compound  method  ΔH_rxn(298 K) [eV]
reaction 3 Ir(CH2CHCH2)3(g) + 5/2 Si2H6(g) → Ir3Si5(s) + 9 CH3CHCH2(g) + 3 H2(g)  CCSD(T) with measured sublimation enthalpies and rev-vdW-DF2's formation energy of the solid  -12.01
solid molybdenum formation via MoF5(g) + 5/4 CH3OH(g) → Mo(s) + 5/4 CO(g) + 5 HF(g)  CCSD(T) with measured sublimation enthalpies  0.08